DFT results

compound & symmetry & functional & cell volume per atom [Å³/atom] \\
\hline
Tl2CdSnSe4 & C2/c & r2SCAN+rVV10 & 30 \\